Computed values

When a surface Ga atom (bonded to 3 O, and to N of the adsorbate; 1.9 Å below the adsorbate-free surface's top heavy atom) beside reacted Ti(NMe2)4 (split into C6H18N3Ti (on O and Zn) and C2H6N (on Ga)) on bare a-InGaZnO$_4$ (adsorbed at an areal density of 0.86/nm²) is calculated with r²SCAN+rVV10 (remark: one small patch, and a learned potential made the glass; other products may be lower), the min. Ga-O bond distance is 1.82 Å, the longest Ga–O bond is 1.88 Å and the Ga(surface)-N(adsorbate) bond distance is 1.84 Å.